HSE06 predicts that a defect pair of substitutional gallium on the hafnium site and an oxygen vacancy defect (GaHf–VO) in HfZrO4 (Pc) (O site, 2 Hf + 1 Zr neighbours at a mean 2.11 Å, net moment 1 μB at charge +2 and 0 μB at charge +1) (remark: the host also self-traps holes; such energies were too low in their lab check) has a vertical photoionization energy (hole release from charge +2) of 1.94 eV.
HSE06 predicts that substitutional tin on the yttrium site (SnY) in cubic Y2O3 (Ia-3) (Y site with 6 O ligands, mean bond length 2.28 Å, net spin moment 0 μB when the charge is +1 and 1 μB when it is 0) (remark: one charge is never the lowest (negative U); such energies were too low in their lab check) has a vertical photoionization energy (electron release from charge 0) of 2.76 eV.
r²SCAN predicts that a defect pair of substitutional tin on the gallium site and an oxygen vacancy defect (SnGa–VO) in monoclinic Ga2O3 (4 O around the Ga site (mean 1.84 Å) and 3 Ga around the O site (mean 1.91 Å), M = 1 μ_B for charge +2, 0 μ_B for charge +1, charge +2 in its metastable form) (remark: one charge is never the lowest (negative U); the pair isn't bound at some charges; the host also self-traps holes; such energies were too low in their lab check) has a vertical photoionization energy (hole release from charge +2) of 1.26 eV.
r²SCAN predicts that a defect pair of substitutional silicon on the hafnium site and an oxygen vacancy defect (SiHf–VO) in monoclinic HfO2 (at the O site with 3 Hf neighbors (average distance 2.08 Å), spin moment 0 μB in the -2 charge state and 1 μB in the -3 charge state, with the -2 charge state in a metastable structure) (remark: it has rearranged away from the named sites; one charge is never the lowest (negative U); such energies were too low in their lab check) has a vertical photoionization energy (electron release from charge -3) of 1.60 eV.